DFT results

Task: estimate the r2SCAN+SOC result for a neutral vacant copper site in In8Cu4Ca (space group C2/m) (26-atom cell, from the pure elements) (remark: doubtful: it includes the strain energy of another functional's geometry).
Answer: defect formation energy -0.19 eV